{"compound": "AlBAs2", "space_group": "P-4m2", "system": "biaxial ε∥ = -0.75%, (001) plane", "method": "optB88-vdW", "calculated smallest direct gap [eV]": 0.814}
{"compound": "RbPBr6", "space_group": "C2/m", "method": "r2SCAN meta-GGA", "calculated smallest direct gap [eV]": 0.795}
{"compound": "Pb4STe3", "space_group": "C2/m", "system": "+1.5% [010] uniaxial strain, lateral dimensions fixed", "method": "r2SCAN0", "calculated smallest direct gap [eV]": 1.939}
{"compound": "InSb3Se2Te4", "space_group": "R3m", "method": "HSE06+D3(BJ)", "calculated smallest direct gap [eV]": 0.445}
{"compound": "zinc(II) selenide", "space_group": "P4_2/mnm", "method": "HISS+SOC", "calculated smallest direct gap [eV]": 2.832, "expt.": "ZnSe (F-43m): band gap = 2.8 eV (bulk)"}
{"compound": "CsLiS", "space_group": "P-6m2", "system": "in the unit cell of CsLiSe", "method": "HSE12", "calculated smallest direct gap [eV]": 3.539}
{"compound": "InGa2AlP4", "space_group": "P-42m", "method": "HSE06 hybrid DFT", "calculated smallest direct gap [eV]": 2.223}
{"compound": "InGaO3 II", "system": "+1.6% (11-20) biaxial strain, out-of-plane dimension fixed", "method": "DFT-LDA", "calculated smallest direct gap [eV]": 1.407, "expt.": "unstrained InGaO3 (β-Ga2O3 type, C2/m): band gap = 3.3 eV (approximate)"}